First-principles data

Crystal; Symmetry; Functional; Theoretical bandgap energy E_g from HISS [eV]; Theoretical E_g^dir − E_g (HISS) [eV]
α-SrSiO3; C2/c; HISS; 7.36; 0.06
ScInTe3; Cmc21; HISS; 1.45; 0.11